When the reaction Si-Si + HCl → Si-Cl + H-Si of one molecule with one Si-Si bond in amorphous hydrogenated silicon-rich nitride (SiN:H) with 13 atomic percent hydrogen (simulation cell Si<sub>52</sub>N<sub>56</sub>H<sub>16</sub>) (at one 2.43 Å bond picked for a low transition state, with the attacked Si bonded to 3 N and 1 Si, and the leaving Si to 1 H, 2 N and 1 Si at angles of 106°, 110° and 117° to the bond) is calculated with r²SCAN on r²SCAN+rVV10 geometries (remark: not checked against measurements; the glass is a bond-switching model), the insertion energy of the intact molecule from the gas phase to a site beside the bond in the empty glass is -0.12 eV.
We ran PBE0-D3(BJ) on r²SCAN+rVV10 geometries on the reaction Se-Se + H2O → Se-OH + H-Se of one molecule with one Se-Se bond in amorphous As2Se3 (at one 2.36 Å bond picked for a low product, with the attacked Se bonded to 1 Se and 1 As, and the leaving Se to 1 Se and 1 As at an angle of 108° to the bond) (remark: not checked against measurements; a learned potential made the glass) and found that its insertion energy of the intact molecule from the gas phase to a site beside the bond in the empty glass is -0.50 eV.
We ran r²SCAN on r²SCAN+rVV10 geometries on the reaction Si-O + HF → Si-F + H-O of one molecule with one Si-O bond in CaMgSi<sub>2</sub>O<sub>6</sub> glass (at one 1.65 Å bond picked as typical, with the attacked Si bonded to 4 O, and the leaving O to 2 Si at an angle of 121° to the bond) (remark: not checked against measurements; a learned potential made the glass; other bonds change too; the search is unsure in glasses with a metal) and found that its insertion energy of the intact molecule from the gas phase to a site beside the bond in the empty glass is -0.65 eV.
When the reaction Si-O + H2S → Si-SH + H-O of one molecule with one Si-O bond in borophosphosilicate glass with three B and two P to 14 Si (modelled as Si28B6P4O75) (at one 1.62 Å bond picked as typical, with the attacked Si bonded to 4 O, and the leaving O to 2 Si at an angle of 136° to the bond) is calculated with rev-vdW-DF2 on r²SCAN+rVV10 geometries (remark: not checked against measurements; the glass is a bond-switching model), the insertion energy of the intact molecule from the gas phase to a site beside the bond in the empty glass is 0.71 eV.
We ran r²SCAN on r²SCAN+rVV10 geometries on the reaction Si-O + H2S → Si-SH + H-O of one molecule with one Si-O bond in amorphous SiOCN with 11 at.% H (Si<sub>40</sub>O<sub>40</sub>N<sub>18</sub>C<sub>10</sub>H<sub>14</sub> model) (at one 1.61 Å bond picked as typical, with the attacked Si bonded to 2 O, 1 N and 1 C, and the leaving O to 2 Si at an angle of 152° to the bond) (remark: not checked against measurements; the glass is a bond-switching model) and found that its insertion energy of the intact molecule from the gas phase to a site beside the bond in the empty glass is 0.80 eV.
When the reaction La-O + H2 → La-H + H-O of one molecule with one La-O bond in amorphous La2Si2O7 (at one 2.53 Å bond picked as typical, with the attacked La bonded to 8 O, and the leaving O to 4 La at angles of 93°, 103° and 111° to the bond) is calculated with rev-vdW-DF2 on r²SCAN+rVV10 geometries (remark: not checked against measurements; a learned potential made the glass; other bonds change too; the search is unsure in glasses with a metal; counted from a lower form of the glass), the insertion energy of the intact molecule from the gas phase to a site beside the bond in the empty glass is 0.55 eV.
When the reaction Si-N + H2S → Si-SH + H-N of one molecule with one Si-N bond in Si<sub>2</sub>N<sub>2</sub>O glass (at one 1.87 Å bond picked for a low transition state and for a low product, with the attacked Si bonded to 1 O and 3 N, and the leaving N to 3 Si at angles of 89° and 153° to the bond) is calculated with rev-vdW-DF2 on r²SCAN+rVV10 geometries (remark: not checked against measurements; a learned potential made the glass), the insertion energy of the intact molecule from the gas phase to a site beside the bond in the empty glass is 0.46 eV.
When the reaction C=C + NH3 → C(NH2)-CH of one molecule with one C=C bond in a-C:H (36 at.% H, C<sub>96</sub>H<sub>54</sub>) (at one 1.34 Å bond picked as typical, with the attacked C bonded to 1 H and 2 C, and the double bond's other C to 3 C at angles of 117° and 126° to the bond) is calculated with rev-vdW-DF2 on r²SCAN+rVV10 geometries (remark: not checked against measurements; the glass is a bond-switching model), the insertion energy of the intact molecule from the gas phase to a site beside the bond in the empty glass is 0.77 eV.
We ran PBE0-D3(BJ) on r²SCAN+rVV10 geometries on the reaction Ge-S + NH3 → Ge-NH2 + H-S of one molecule with one Ge-S bond in GeS<sub>2</sub> glass (at one 2.21 Å bond picked as typical, with the attacked Ge bonded to 4 S, and the leaving S to 2 Ge at an angle of 99° to the bond) (remark: not checked against measurements; a learned potential made the glass) and found that its insertion energy of the intact molecule from the gas phase to a site beside the bond in the empty glass is -0.63 eV.
When the reaction Si-H + HCl → Si-Cl + H2 of one molecule with one Si-H bond in a-Si:H supercell of composition H<sub>12</sub>Si<sub>108</sub> (hydrogen atomic fraction 10%) (at one 1.49 Å bond picked for a low transition state, with the attacked Si bonded to H at 1.49, Si at 2.34, Si at 2.36 and Si at 2.37 Å, and the leaving H to 1 Si) is calculated with rev-vdW-DF2 on r²SCAN+rVV10 geometries (remark: not checked against measurements; a learned potential made the glass; some cells of the glass have a lower form), the insertion energy of the intact molecule from the gas phase to a site beside the bond in the empty glass is -0.46 eV.
When the reaction Si-O + HBr → Si-Br + H-O of one molecule with one Si-O bond in amorphous SiO<sub>2</sub> (OH/Si = 1/6, modeled as Si<sub>36</sub>O<sub>75</sub>H<sub>6</sub>) (at one 1.64 Å bond picked for a low transition state, with the attacked Si bonded to 4 O, and the leaving O to 2 Si at an angle of 125° to the bond) is calculated with PBE0-D3(BJ) on r²SCAN+rVV10 geometries (remark: not checked against measurements; the glass is a bond-switching model), the insertion energy of the intact molecule from the gas phase to a site beside the bond in the empty glass is -0.51 eV.
We ran r²SCAN+rVV10 on the reaction Mg-O + H2 → Mg-H + H-O of one molecule with one Mg-O bond in MgSiO<sub>3</sub> glass (at one 1.91 Å bond picked for a low transition state, with the attacked Mg bonded to 5 O, and the leaving O to 1 Si and 2 Mg at angles of 88° and 170° to the bond) (remark: not checked against measurements; a learned potential made the glass; other bonds change too; the search is unsure in glasses with a metal) and found that its insertion energy of the intact molecule from the gas phase to a site beside the bond in the empty glass is -0.11 eV.
We ran PBE0-D3(BJ) on r²SCAN+rVV10 geometries on the reaction Al-O + H2 → Al-H + H-O of one molecule with one Al-O bond in LaAlO<sub>3</sub> glass (at one 1.76 Å bond picked as typical, with the attacked Al bonded to 4 O, and the leaving O to 2 Al and 1 La at angles of 113° and 125° to the bond) (remark: not checked against measurements; a learned potential made the glass; other bonds change too; the search is unsure in glasses with a metal) and found that its insertion energy of the intact molecule from the gas phase to a site beside the bond in the empty glass is 0.91 eV.
When the reaction Si-O + H2 → Si-H + H-O of one molecule with one Si-O bond in borosilicate glass with an atomic ratio B:Si = 4:15 (modeled as Si<sub>30</sub>B<sub>8</sub>O<sub>72</sub>) (at one 1.63 Å bond picked as typical, with the attacked Si bonded to 4 O, and the leaving O to 2 Si at an angle of 126° to the bond) is calculated with r²SCAN on r²SCAN+rVV10 geometries (remark: not checked against measurements; the glass is a bond-switching model), the insertion energy of the intact molecule from the gas phase to a site beside the bond in the empty glass is 0.02 eV.